Simulation summary

DFT (PBEsol) gives Mo₃WTa₂ (#38) a softest optical mode frequency at q = 0 (negative if unstable) of 123.5 1/cm, an electron-phonon mass enhancement parameter λ of 0.250 and an average distance an electron travels between collisions at room temperature of 18.23 nm.
DFT (r2SCAN) gives Bi4O7 (P-1) (+3% biaxial strain in the (100) plane) a softest optical mode frequency at q = 0 (negative if unstable) of 37.35 1/cm, a relative permittivity ε_r (electronic contribution, averaged over directions) of 5.938 and an isotropically averaged refractive index n(λ → ∞) of 2.437.
PET-MAD-S 1.6 (machine-learned potential) gives Al₃CuPd₄ (#123) a softest optical mode frequency at q = 0 (negative if unstable) of 75.11 1/cm.
optB88-vdW gives SrBaSbI (#160) a softest optical mode frequency at q = 0 (negative if unstable) of 53.31 1/cm.
MACE-MPA-0 (machine-learned potential) gives AgGeTaO5 (C2/c) a softest optical mode frequency at q = 0 (negative if unstable) of -30.19 1/cm.
DFT (r2SCAN) gives GaIn₂La₃ (#164) (+0.75% uniaxial strain along [11-20]) a softest optical mode frequency at q = 0 (negative if unstable) of 59.18 1/cm.
DFT (r2SCAN) gives Cs₅H₃F₂ (#12) (-2.4% biaxial strain in the (001) plane) a softest optical mode frequency at q = 0 (negative if unstable) of 36.97 1/cm, a relative permittivity ε_r (electronic contribution, averaged over directions) of 2.687 and an isotropically averaged refractive index n(λ → ∞) of 1.639.
rev-vdW-DF2 gives half-Heusler RhScTe (+0.75% biaxial strain in the (001) plane) a softest optical mode frequency at q = 0 (negative if unstable) of 167.2 1/cm.